Computed values

With scalar-relativistic r2SCAN, we obtain for the zirconium–bismuth neutral-atom pair in isolation (lowest potential curve found, separated-atom asymptote set to zero) (remark: not checked against measurements) an interaction potential at an internuclear distance of 0.8 Å of 757.3 eV, an interaction potential at an internuclear distance of 0.9 Å of 468.5 eV and an interaction potential at an internuclear distance of 1 Å of 300.1 eV.